Simulation summary

Q: What does r²SCAN+U give for FeSbO4 [Cmmm]?
A: The average sound velocity vm is 4.51 km s⁻¹, the longitudinal sound velocity along the fastest direction is 9.10 km s⁻¹, the min. single-crystal sound speed (all directions) is 2.74 km s⁻¹, the polycrystalline specific acoustic impedance ρv_L is 45.3 MRayl and the Cahill–Watson–Pohl κL,min at room temperature is 1.37 W/(m K).

Task: estimate the DFT (r2SCAN) result for the (101) surface of chalcopyrite CuInS2 [I-42d].
Answer: surface energy 0.5 J m-2

Q: What does DFT (r2SCAN) give for MoWFeBa3O9 [P4mm] (wavelength: 555, thickness: 200)?
A: The polarization-dependent reflectance difference (555 nm) is 15 points.

Task: estimate the r²SCAN+rVV10 result for WNa2O4 [Fd-3m].
Answer: mass per unit volume 5.29 g/cc, formation energy with respect to competing phases -73 meV atom⁻¹ and E_coh per atom 5.51 eV/atom

Q: What does DFT (r2SCAN) give for MgSiF6 [R-3]?
A: The rigidity modulus is 45 GPa and the Young's modulus is 92 GPa.

Task: estimate the r²SCAN+rVV10 result for a (201) slab of Po5Te4I [C2/m].
Answer: surface energy 0.3 J m-2

Q: What does DFT (r2SCAN) give for delta-ZrH2 [Fm-3m]?
A: The ΔEf is -0.6 eV/atom.
Experimentally, ZrH2 (I4/mmm) has a formation enthalpy of -169 kJ/mol (single crystal, 298 K).

Task: estimate the Boltzmann equation in r²SCAN+rVV10 result for Cs2CdGeTe4 [I-42m].
Answer: fraction of the phonon thermal conductivity carried by interband tunneling at room temperature (r2SCAN BTE) 7.75 %, lattice thermal conductivity anisotropy ratio κ_max/κ_min at room temperature (BTE, r2SCAN) 2.02, κ_lat along the lowest-conductivity axis (T = 300 K, BTE, r²SCAN) 0.66 W/(m K), mean relative spectral width of the phonon modes at room temperature from Boltzmann transport theory at the r²SCAN level 2.71 % and average κ_lat (r2SCAN+vdW, 300 K) 0.89 W/(m K)